* SbP2O6F (space group C2/c): r2SCAN (remark: has imaginary modes) ε∞ 2.75, RI 1.66, linear birefringence 0.099, reflectivity below the band gap 0.061, electronic polarizability 13.5 Å³ per formula unit, highest infrared-active longitudinal optical mode frequency 1341 1/cm
* GeF3 (space group R-3): HSE06 ε∞ 2.50, RI 1.58, linear birefringence 0.025, reflectivity below the band gap 0.051, electronic polarizability 4.33 Å³ per formula unit
* RhSeF (space group P3m1): HSE06 ε∞ 7.87, RI 2.81, linear birefringence 1.083, reflectivity below the band gap 0.225, electronic polarizability 8.02 Å³ per formula unit
* AgSbSe2F6 (space group C2/c): r2SCAN ε∞ 2.93, phonon contribution to the static permittivity 3.65, RI 1.71, linear birefringence 0.066, reflectivity below the band gap 0.069, electronic polarizability 17.1 Å³ per formula unit
* CrTi2F9 (space group C2): HSE06 ε∞ 2.28, RI 1.51, linear birefringence 0.017, reflectivity below the band gap 0.041, electronic polarizability 12.7 Å³ per formula unit
* KIO3 (space group R3c): HSE06 ε∞ 3.14, RI 1.77, linear birefringence 0.135, reflectivity below the band gap 0.077, electronic polarizability 8.82 Å³ per formula unit [measured: KIO3 (P1): refractive index = 1.6959 (at 589 nm, least principal value)]
* Sr4NF5 (space group Immm): r2SCAN ε∞ 2.87, phonon contribution to the static permittivity 7.49, RI 1.69, linear birefringence 0.097, reflectivity below the band gap 0.066, electronic polarizability 16.7 Å³ per formula unit
* Hf2Se3S3 (space group Pm): r²SCAN and r²SCAN+rVV10 ε∞ 7.69, phonon contribution to the static permittivity 2.97, RI 2.77, linear birefringence 0.667, reflectivity below the band gap 0.221, electronic polarizability 29.6 Å³ per formula unit
* Li14P2O3N6 (space group P-3): HSE06 ε∞ 3.38, RI 1.84, linear birefringence 0.086, reflectivity below the band gap 0.087, electronic polarizability 23.1 Å³ per formula unit
* wurtzite lithium iodide: r²SCAN and r²SCAN+rVV10 ε∞ 3.07, phonon contribution to the static permittivity 1.69, RI 1.75, linear birefringence 0.009, reflectivity below the band gap 0.075, electronic polarizability 6.25 Å³ per formula unit [measured: LiI (Fm-3m): refractive index = 1.955 (at 589 nm, 298 K); LiI (phase not stated): electronic permittivity = 3.8 (from n squared)]
* BaCaTe2 (space group R-3m): r²SCAN and r²SCAN+rVV10 ε∞ 5.74, phonon contribution to the static permittivity 5.60, RI 2.40, linear birefringence 0.021, reflectivity below the band gap 0.169, electronic polarizability 21.8 Å³ per formula unit
* MgMnTi(PO4)3 (space group Cc): HSE06 ε∞ 3.20, RI 1.79, linear birefringence 0.039, reflectivity below the band gap 0.080, electronic polarizability 21.8 Å³ per formula unit
* Ba2HfSe3S (space group Immm): r²SCAN and r²SCAN+rVV10 ε∞ 6.89, phonon contribution to the static permittivity 23.1, RI 2.62, linear birefringence 0.138, reflectivity below the band gap 0.201, electronic polarizability 32.8 Å³ per formula unit
* Ca2SnSe3 (space group Immm): HSE06 ε∞ 8.69, RI 2.95, linear birefringence 0.791, reflectivity below the band gap 0.244, electronic polarizability 27.2 Å³ per formula unit
* Ag3TaTe4 (space group P-43m): r²SCAN and r²SCAN+rVV10 ε∞ 6.73, phonon contribution to the static permittivity 0.50, RI 2.59, linear birefringence 0.000, reflectivity below the band gap 0.197, electronic polarizability 40.2 Å³ per formula unit
* Fe3BO6 (space group Pnma): r²SCAN+U and HSE06 ε∞ 5.00, phonon contribution to the static permittivity 11.1, RI 2.24, linear birefringence 0.100, reflectivity below the band gap 0.146, electronic polarizability 13.1 Å³ per formula unit
* Li2UMo2O10 (space group P-1): HSE06 ε∞ 3.16, RI 1.78, linear birefringence 0.202, reflectivity below the band gap 0.078, electronic polarizability 22.8 Å³ per formula unit
* BiGaO2S (space group P4mm): HSE06 ε∞ 6.16, RI 2.48, linear birefringence 0.246, reflectivity below the band gap 0.181, electronic polarizability 12.2 Å³ per formula unit
* BeB2C2 (space group Pmmn): HSE06 ε∞ 7.61, RI 2.76, linear birefringence 0.498, reflectivity below the band gap 0.219, electronic polarizability 6.39 Å³ per formula unit
* m-hafnium oxide: HSE06 ε∞ 4.27, RI 2.07, linear birefringence 0.075, reflectivity below the band gap 0.121, electronic polarizability 4.31 Å³ per formula unit [measured: HfO2 (monoclinic, P21/c): refractive index = 1.89 (film, at 630 nm, sputtered 180 min, 780 nm thick, spectrophotometry); HfO2 (phase not stated): electronic permittivity = 4 (from refractive index squared)]
* Ba3Nb6Si4O26 (space group P-62m): HSE06 ε∞ 3.95, RI 1.99, linear birefringence 0.174, reflectivity below the band gap 0.109, electronic polarizability 64.8 Å³ per formula unit
* Ca4MgSi2N6 (space group Fddd): HSE06 ε∞ 4.45, RI 2.11, linear birefringence 0.024, reflectivity below the band gap 0.127, electronic polarizability 22.4 Å³ per formula unit
* Pt4SeS3 (space group P-4m2): r2SCAN ε∞ 13.2, phonon contribution to the static permittivity 1.12, RI 3.63, linear birefringence 0.780, reflectivity below the band gap 0.323, electronic polarizability 29.7 Å³ per formula unit
* Na3VOS3 (space group Cmc21): HSE06 ε∞ 3.71, RI 1.93, linear birefringence 0.242, reflectivity below the band gap 0.100, electronic polarizability 19.1 Å³ per formula unit
* LiGaAs2O7 (space group C2): HSE06 ε∞ 3.12, RI 1.77, linear birefringence 0.017, reflectivity below the band gap 0.077, electronic polarizability 12.3 Å³ per formula unit
* HZO (HfZrO4) (space group I41md): r2SCAN ε∞ 4.91, phonon contribution to the static permittivity 69.3, RI 2.21, linear birefringence 0.120, reflectivity below the band gap 0.143, electronic polarizability 9.07 Å³ per formula unit
* Bi6MnTe10 (space group R-3m): r²SCAN+rVV10 and PBEsol+U ε∞ 26.4, phonon contribution to the static permittivity 41.5, RI 5.14, linear birefringence 0.809, reflectivity below the band gap 0.454, electronic polarizability 122 Å³ per formula unit
* Cu2MnSnTeSe3 (space group Cm): HSE06 ε∞ 8.80, RI 2.97, linear birefringence 0.186, reflectivity below the band gap 0.246, electronic polarizability 34.0 Å³ per formula unit
* Li3(TeO3)(OH) (space group P21/m): HSE06 ε∞ 2.82, RI 1.68, linear birefringence 0.070, reflectivity below the band gap 0.064, electronic polarizability 9.18 Å³ per formula unit
* inverse spinel nickel indium sulfide (space group Imma): r²SCAN and PBEsol+U ε∞ 8.73, phonon contribution to the static permittivity 5.15, RI 2.95, linear birefringence 0.096, reflectivity below the band gap 0.244, electronic polarizability 25.2 Å³ per formula unit
* Ba3GeO5 (space group P-43m): r2SCAN ε∞ 3.43, phonon contribution to the static permittivity 12.5, RI 1.85, linear birefringence 0.000, reflectivity below the band gap 0.089, electronic polarizability 18.4 Å³ per formula unit [measured: Ba3GeO5 (tetragonal): refractive index = 1.9 (at 589 nm, least principal value)]
* SrTm2O4 (space group Pnma): r2SCAN ε∞ 3.82, phonon contribution to the static permittivity 13.0, RI 1.95, linear birefringence 0.045, reflectivity below the band gap 0.104, electronic polarizability 11.3 Å³ per formula unit